Compound, System, Method, Remark, Result
near-surface diffusion of atomic C into the Ir(111) slab, "1.7 × 10¹⁴ C atoms/cm², migration from the most favorable site no deeper than 2.15 Å to the most favorable one 2.15–4.3 Å deep", BEEF-vdW + harmonic transition-state theory on rescaled rev-vdW-DF2 geometries and vibrations, -, log₁₀(k/s⁻¹) at 200 °C -17.4; log₁₀(k/s⁻¹) at 300 °C -12.2; log₁₀(k/s⁻¹) at 400 °C -8.5
exchange reaction SiCl4(g) + AlH(CH3)2(g) → SiHCl3(g) + Al(CH3)2Cl(g), -, PBE0-D3(BJ)//ωB97X-D3(BJ), not checked against measurements, singlet TS enthalpy at 298 K with respect to the isolated reactants (step 1 of 2) -8.8 kJ/mol
OH-terminated amorphous SiO2 (4.1 OH nm⁻²), "band of the O-H stretch of hydrogen-bonded OH bonded to Si (one mode per cell) at the reacting site after the step O-H* + O-SiH3* → (O)2SiH2* + H2 (earlier: SiH3(NiPr2) binds at O-H and loses NiPr2 as HNiPr2), supercell cross-section 1.5 nm²", r2SCAN+rVV10, "one small patch, and a learned potential made the glass; the product may have lower forms", average bond length for the stretching mode 0.966 Å; longitudinal interatomic force constant (Cartesian IFC) of the bond 47.1 eV/Å²; H···O hydrogen-bond length 1.93 Å
"aqueous conversion of [CdCl(H2O)5]⁺ (octahedral, singlet) to [CdCl(H2O)6]⁺ (pentagonal bipyramidal, singlet)", water gained or lost referenced to the liquid, r2SCAN-D4/SMD//B3LYP-D4 with no outer waters, not checked against measurements, standard free energy change ΔG° at 25 °C 13.3 kJ/mol